monoclinic Ga8LaSr [C2/m]
functional: PBEsol
average distance from the La site to its 16 nearest neighbors: 3.376 Å